Simulation summary

Compound; Symmetry; Case; Theory; Remark; Result; experiment
Mn2VS4 (manganese vanadium sulfide); C2/m, No. 12; (110) facet, film 9.2 angstroms in thickness; HSE06; -; net magnetic moment μ 1.6 Bohr magnetons per atom; -
Cs3RbNa2As2 (cesium rubidium sodium arsenide); P3m1, No. 156; (11-20) facet, film 8.1 angstroms in thickness; MS-B86bl; -; calculated minimum direct band gap 0.174 eV; -
delta′-NbN; P63/mmc; -; TASK; -; average DOS within approximately ±0.4 eV of the Fermi level 0.177 states/eV per atom; -
In4GaAlSb6 (indium gallium aluminum antimonide); Pmm2, No. 25; substitutional phosphorus impurity at the antimony site (site 1 of 6), site fraction 1/12; SCAN+rVV10; doubtful; average DOS within approximately ±0.4 eV of the Fermi level 0.386 states/eV per atom; -
Mg2Ru2P; P4/mbm; (100) surface, 6.0 Å film; HSEsol; doubtful: it includes the strain energy of another functional's geometry; γ_surf 2.0 J/m^2; -
SnPb5S3TeSe2; Cm, No. 8; -; r²SCAN; -; "lowest photon energy hν with α ≥ 10 μm⁻¹ 1.567 eV; R at 589 nm 49.14 %; n at 589 nm 5.298; absorption index k at 589 nm 1.414; n at 193 nm 0.984; absorption index k at 193 nm 1.575"; -
intermetallic ScNi5; P6/mmm, No. 191; -; MACE-MPA-0 (machine-learned potential); -; heat of formation -0.3 eV/atom; -
NaHgF3; R3c; -; MS0; doubtful; reciprocal of the direction-averaged inverse hole effective mass 2.155 m_e; -
intermetallic NiSnBi; R-3m, No. 166; -; r²SCAN; -; volume per atom 23 Å³ per atom; -
Co6Pd; I4/mmm; (100) surface, 6.3 Å film; r²SCAN; -; work function 4.4 eV; -
RbAuSe (rubidium gold selenide); Cmcm, No. 63; (100) facet, film 13.5 angstroms in thickness; r2SCAN+D3(BJ)+SOC; -; E_vac − E_VBM 4.5 eV; -
MgAg2SiS4; I-42m; -; HSE06; -; "unit-cell parameter a 5.479 Å; unit-cell edge length c 11.66 Å; theoretical density 3.761 g cm⁻³; mean nearest-neighbour (NN) spacing 2.286 Å; minimum atomic pair distance r_min 2.137 Å"; -
AlSiCN; P3m1; (11-20) surface, 10.8 Å film; r²SCAN; -; E_vac − E_VBM 5.4 eV; -
CsRbSb2S4; C2, No. 5; (100) facet, film 11.8 angstroms in thickness; HSE06; -; "mean nearest-neighbour (NN) spacing 2.635 Å; slab thickness between the outermost nuclei 10.89 Å; minimum atomic pair distance r_min 2.395 Å"; -
Sr2SeBr2; -; substitutional tellurium impurity at the bromine site in a sheet, site fraction 1/14; r²SCAN; -; E_vac − E_CBM 5.7 eV; -
AlN (aluminum nitride); -; substitutional gold impurity at the aluminum site, site fraction 1/36; DD-RSH-CAM; -; "calculated maximum bandgap in the neighbourhood of the Fermi energy 2.482 eV; calculated E_LUMO − E_HOMO 0.000 eV; total spin magnetic moment of the cell 2 μ_B; maximum site-projected spin moment 0.491 μ_B"; undoped AlN (wurtzite, P63mc): band gap 6.0 eV (300 K)
AgNiO2 (silver nickel oxide); C2/m, No. 12; (100) facet, film 5.2 angstroms in thickness; HSE06; doubtful: this k-mesh is coarse for a metal; E_vac − E_VBM 6.0 eV; -
Hf2Zr3TiIn2; Fmmm; -; BEEF-vdW; -; calculated E_gap 0.0 eV; -
intermetallic PtCuZn3; C2/c, No. 15; (001) facet, film 8.7 angstroms in thickness; r²SCAN; -; γ_surf 1.1 J/m^2; -
Co4AlSi3Ge4; I-42m, No. 121; -; vdW-DF3-opt2; -; "average DOS within approximately ±0.4 eV of the Fermi level 0.572 states/eV per atom; ΔE_mix vs. P4/nmm CoSiGe and P4/nmm CoAlGe -2.148 meV atom⁻¹"; -
Ga2TaSbO8; Cmmm, No. 65; -; GW (G0W0@r2SCAN); -; "calculated maximum bandgap in the neighbourhood of the Fermi energy 3.593 eV; calculated E_LUMO − E_HOMO 3.593 eV"; -
TiO2-II; Pbcn; P substituting for Ti, 1 in 16; r²SCAN; -; "unit-cell parameter a 4.516 Å; lattice constant b 5.471 Å; unit-cell edge length c 4.871 Å; mean distance between the dopant and its 6 nearest neighbours 1.746 Å; change in average atomic volume -1.889 %"; -
IrSbAs; P21/c, No. 14; (110) facet, film 8.5 angstroms in thickness; HSE06; -; work function 4.7 eV; -
Cs2BiF6 (cesium bismuth fluoride); P-3m1, No. 164; neutral native fluorine interstitial, 27-atom supercell; r²SCAN; doubtful: the average over energy may be far from the value at the Fermi level itself, and can even change the other way; average DOS within approximately ±0.4 eV of the Fermi level 0.173 states/eV per atom; -
Cs2Ca2H2Cl3F; Fmmm, No. 69; -; HSE06; -; "theoretical density 3.047 g cm⁻³; mean nearest-neighbour (NN) spacing 2.665 Å; unit-cell parameter a 9.226 Å; lattice constant b 10.11 Å; unit-cell edge length c 11.06 Å; mean F–neighbor distance (2 nearest neighbors) 2.277 Å"; -
ZrSn2S5Se; Cm, No. 8; freestanding sheet, 1-layer; r2SCAN+D3(BJ); -; calculated minimum direct band gap 1.278 eV; -
HfW2O8 (hafnium tungsten oxide); P-3m1, No. 164; freestanding sheet, 2 layers thick; HSE06+D3; -; calculated minimum direct band gap 5.396 eV; -
InAl7PAs7; Cm, No. 8; neutral phosphorus-on-arsenic antisite (site 2 of 5), 32-atom cell, chemical potentials of the pure elements; LDA; doubtful: it includes the strain energy of another functional's geometry; formation energy -0.1 eV; -
K2Pb2Ge2O7; P-3, No. 147; (10-10) facet, film 15.0 angstroms in thickness; HISS; -; E_vac − E_VBM 6.1 eV; -
Cd4ZnS4Se; R3m, No. 160; (11-20) facet, film 8.2 angstroms in thickness; sX-LDA; -; E_vac − E_VBM 6.7 eV; -
intermetallic Co3Pt3Ni2; Immm, No. 71; (100) facet, film 9.1 angstroms in thickness; HSE06; -; work function 4.5 eV; -
Y2Ni3ZnGa4; P-4m2; neutral Zn-on-Ni antisite (4-fold site), 30-atom cell; PBEsol+DMFT; -; "largest local d moment surviving at long times in the paramagnet 0.083 μ_B; largest unscreened (instantaneous) d-shell local moment 0.992 μ_B"; -